Simulation summary

| Formula | Case | Functional | Remark | Result |
|---|---|---|---|---|
| bilayer of MoSSe (Se-Mo-S from the bottom) on WSe2 in AbA AbA stacking | atomic planes listed from the bottom, A/B/C for anions, layers strained to share one in-plane unit cell | HSE06-D3(BJ) on r²SCAN+rVV10 geometries | not checked against measurements | potential step (top vacuum minus bottom vacuum) -777.6 mV |
| a parallel bilayer of MgCl2 on H-MoTe2 in AbA AbC stacking | sites lettered from the bottom, anions in capitals, strained to a common lattice | optB86b-vdW | not checked against measurements | potential step (top vacuum minus bottom vacuum) 108.0 mV |
| parallel heterobilayer of SnS₂ on GaSe with AbbA CaB stacking | atomic planes listed from the bottom, A/B/C for anions, layers strained to share one in-plane unit cell | rev-vdW-DF2 | not checked against measurements | potential step (top vacuum minus bottom vacuum) -77.0 mV; interlayer C-mode frequency (rigid-layer approximation) 15.8 cm^-1; wavenumber of the rigid-layer breathing mode 28.4 cm^-1 |
| a bilayer of WSSe (Se-W-S from the bottom) on MoSSe (Se-Mo-S from the bottom) in AbA CaC stacking | sites lettered from the bottom, anions in capitals, strained to a common lattice | optB86b-vdW | not checked against measurements | potential step (top vacuum minus bottom vacuum) -1281.5 mV; interlayer C-mode frequency (rigid-layer approximation) 19.0 cm^-1; wavenumber of the rigid-layer breathing mode 30.2 cm^-1 |
| stack of MoS2, MoS2 and WS2 (bottom to top) in AbA CaC BcB stacking | atomic planes listed from the bottom, A/B/C for anions, layers strained to share one in-plane unit cell | HSE06-D3(BJ) on r²SCAN+rVV10 geometries | not checked against measurements | potential step (top vacuum minus bottom vacuum) 124.0 mV; out-of-plane 2D polarization (positive upward) 1.098 pC/m |
| an antiparallel bilayer of HfS2 on H-MoTe2 in AbA CbA stacking | sites lettered from the bottom, anions in capitals, strained to a common lattice | rev-vdW-DF2 | not checked against measurements; rough, as the gap is nearly or fully closed | potential step (top vacuum minus bottom vacuum) -313.9 mV; interlayer C-mode frequency (rigid-layer approximation) 16.1 cm^-1; wavenumber of the rigid-layer breathing mode 29.0 cm^-1 |
| 4-layer stack of GaS in AbbA BccB AbbA BccB stacking | atomic planes listed from the bottom, A/B/C for anions and a/b/c for cations | HSE06-D3(BJ) on r²SCAN+rVV10 geometries | not checked against measurements | potential step (top vacuum minus bottom vacuum) -6.9 mV; out-of-plane 2D polarization (positive upward) -0.061 pC/m |
| an antiparallel bilayer of ZrS2 on GaSe in AbbA BaC stacking | sites lettered from the bottom, anions in capitals, strained to a common lattice | HSE06-D3(BJ) on r²SCAN+rVV10 geometries | not checked against measurements | potential step (top vacuum minus bottom vacuum) -18.8 mV |
| AbBcA BaCcB-stacked α-In₂Se₃ bilayer with the fourfold-coordinated sides facing outward | under a normal load of 1 GPa, stacking sequence read from the bottom, uppercase = anion | rev-vdW-DF2 | not checked against measurements; a layer's own planes slip at some shifts, so it may keep its form only by symmetry | potential step (top vacuum minus bottom vacuum) 41.7 mV; interlayer C-mode frequency (rigid-layer approximation) 15.6 cm^-1; wavenumber of the rigid-layer breathing mode 27.0 cm^-1; average electrostatic potential at the top-layer atoms relative to the bottom-layer atoms 42.2 mV |
| a 4-layer stack of InSe in AbbA BccB CaaC AccA stacking | sites lettered from the bottom, anions in capitals | HSE06-D3(BJ) on r²SCAN+rVV10 geometries | not checked against measurements | potential step (top vacuum minus bottom vacuum) 0.8 mV; out-of-plane 2D polarization (positive upward) 0.007 pC/m |
| MoSe₂/WSe₂/MoSe₂ trilayer with AbA CaC AcA stacking (bottom to top) | atomic planes listed from the bottom, A/B/C for anions, layers strained to share one in-plane unit cell | HSE06-D3(BJ) on r²SCAN+rVV10 geometries | not checked against measurements | potential step (top vacuum minus bottom vacuum) 45.8 mV; out-of-plane 2D polarization (positive upward) 0.406 pC/m |
| parallel-stacked bilayer WSe₂ in AbA BcB registry | under a normal load of 1 GPa, stacking sequence read from the bottom, uppercase = anion | rev-vdW-DF2 | not checked against measurements | potential step (top vacuum minus bottom vacuum) -67.2 mV; interlayer C-mode frequency (rigid-layer approximation) 17.5 cm^-1; wavenumber of the rigid-layer breathing mode 30.4 cm^-1; energy separation of the two uppermost valence bands at the K point 79 meV; average electrostatic potential at the top-layer atoms relative to the bottom-layer atoms -64.7 mV |
| single-layer MoSe₂ capped with one H-MoSTe layer (S-Mo-Te, Te outermost) in AbA-CaC stacking order | atomic planes listed from the bottom, A/B/C for anions, layers strained to share one in-plane unit cell | optB86b-vdW | not checked against measurements | potential step (top vacuum minus bottom vacuum) 1436.1 mV; interlayer C-mode frequency (rigid-layer approximation) 16.8 cm^-1; wavenumber of the rigid-layer breathing mode 30.1 cm^-1 |
| van der Waals stack of 5 MoS₂ sheets in the order AbA, BaB, AcA, BaB, AbA | atomic planes listed from the bottom, A/B/C for anions and a/b/c for cations | HSE06-D3(BJ) on r²SCAN+rVV10 geometries | not checked against measurements | potential step (top vacuum minus bottom vacuum) 0.0 mV; out-of-plane 2D polarization (positive upward) 0.000 pC/m |
| a bilayer of H-WSTe (S-W-Te from the bottom) on WSe2 in AbA AbA stacking | sites lettered from the bottom, anions in capitals, strained to a common lattice | optB86b-vdW | not checked against measurements | potential step (top vacuum minus bottom vacuum) 1358.5 mV |
| a 5-layer stack of BN in Ab Bc Ca Ab Ba stacking | sites lettered from the bottom, anions in capitals | HSE06-D3(BJ) on r²SCAN+rVV10 geometries | not checked against measurements | potential step (top vacuum minus bottom vacuum) 349.2 mV; out-of-plane 2D polarization (positive upward) 3.092 pC/m |
| bilayer of H-WSTe (Te-W-S from the bottom) on MoSe2 midway between AbA BaB and AbA CbC stacking | atomic planes listed from the bottom, A/B/C for anions, layers strained to share one in-plane unit cell | HSE06-D3(BJ) on r²SCAN+rVV10 geometries | not checked against measurements | potential step (top vacuum minus bottom vacuum) -1403.2 mV |
| bilayer of MoSSe (S-Mo-Se from the bottom) on MoSe2 in AbA AcA stacking | atomic planes listed from the bottom, A/B/C for anions, layers strained to share one in-plane unit cell | HSE06-D3(BJ) on r²SCAN+rVV10 geometries | not checked against measurements | potential step (top vacuum minus bottom vacuum) 742.4 mV |
| ZrSe₂ (top)/GaSe (bottom) bilayer with antiparallel orientation and AbbA AcB stacking | atomic planes listed from the bottom, A/B/C for anions, layers strained to share one in-plane unit cell | optB86b-vdW | not checked against measurements | potential step (top vacuum minus bottom vacuum) -171.8 mV |
| parallel bilayer of SnSe2 on HfSe2 midway between AbC AbC and AbC BcA stacking | atomic planes listed from the bottom, A/B/C for anions, layers strained to share one in-plane unit cell | HSE06-D3(BJ) on r²SCAN+rVV10 geometries | not checked against measurements | potential step (top vacuum minus bottom vacuum) -24.7 mV |
| 5-layer stack of WS2 in AbA BcB AbA BcB CaC stacking | atomic planes listed from the bottom, A/B/C for anions and a/b/c for cations | HSE06-D3(BJ) on r²SCAN+rVV10 geometries | not checked against measurements | potential step (top vacuum minus bottom vacuum) -96.9 mV; out-of-plane 2D polarization (positive upward) -0.858 pC/m |
| antiparallel bilayer of HfS2 on ZrS2 in AbC CbA stacking | atomic planes listed from the bottom, A/B/C for anions, layers strained to share one in-plane unit cell | HSE06-D3(BJ) on r²SCAN+rVV10 geometries | not checked against measurements | potential step (top vacuum minus bottom vacuum) 22.9 mV |
| antiparallel bilayer of ZrS2 on H-MoTe2 midway between AbA BaC and AbA CbA stacking | atomic planes listed from the bottom, A/B/C for anions, layers strained to share one in-plane unit cell | rev-vdW-DF2 | not checked against measurements; rough, as the gap is nearly or fully closed | potential step (top vacuum minus bottom vacuum) -452.7 mV |
| antiparallel bilayer of boron phosphide on MoS2 in AbA Cb stacking | atomic planes listed from the bottom, A/B/C for anions, layers strained to share one in-plane unit cell | optB86b-vdW | not checked against measurements | potential step (top vacuum minus bottom vacuum) 292.8 mV; interlayer C-mode frequency (rigid-layer approximation) 30.7 cm^-1; wavenumber of the rigid-layer breathing mode 59.8 cm^-1 |